compound, space group, system, method, remark, formation energy [eV]
LiB6C, Amm2, "neutral B vacancy (site 2 of 5), 64-atom cell, from the pure elements", r²SCAN+rVV10, doubtful: it includes the strain energy of another functional's geometry, 5.43
rhombohedral palladium monotelluride (PdTe), "R3m, #160", "neutral palladium vacancy, 30-atom cell, Te-rich", PET-OMAD-S (machine-learned potential), -, 0.29
rhombohedral yttrium scandate (YScO3), "R-3, #148", "neutral native scandium interstitial, 40-atom cell, from the pure elements", DFT (r2SCAN), doubtful, 2.49
trigonal Ga5AlP3As3, "P3m1, #156", "neutral interstitial hydrogen, 36-atom cell, from the pure elements", r²SCAN+D3(BJ), doubtful: it includes the strain energy of another functional's geometry, 2.20
cubic Pd7Ag, "Fm-3m, #225", "neutral palladium vacancy (next to 2 Ag and 10 Pd), 32-atom cell, Ag-rich", DFT (r2SCAN), doubtful, 1.22
trigonal Cd5HgSe4Te2, "P3m1, #156", "neutral interstitial oxygen, 36-atom cell, from the pure elements", DFT (r2SCAN), -, -0.16
orthorhombic ordered Sc0.25Al0.75N, "Amm2, #38", "neutral aluminum vacancy (site 1 of 2), 64-atom cell, from the pure elements", DFT (r2SCAN), -, 9.09
monoclinic ordered In0.5Ga0.5P0.25As0.75, "C2, #5", "neutral gallium vacancy, 32-atom cell, from the pure elements", DFT (PBEsol), doubtful, 3.32
Sr2CaI6, -, "neutral I vacancy (next to 3 Sr) in a sheet, 45-atom cell, from the pure elements", r²SCAN+D3(BJ)-ATM, doubtful: it includes the strain energy of another functional's geometry, 4.03
trigonal Mg3Y3RhPd2, "P31m, #157", "neutral interstitial boron, 27-atom cell, from the pure elements", DFT (PBEsol), -, 1.16
orthorhombic Sc3CoAg2, "Cmmm, #65", "neutral scandium vacancy (14-fold site), 36-atom cell, from the pure elements", hybrid DFT (HSE06), doubtful: it includes the strain energy of another functional's geometry, 1.28
rhombohedral ordered W0.875Mo0.125, "R-3m, #166", "neutral interstitial nitrogen, 32-atom cell, W-rich", PET-OMat-S (machine-learned potential), -, 1.06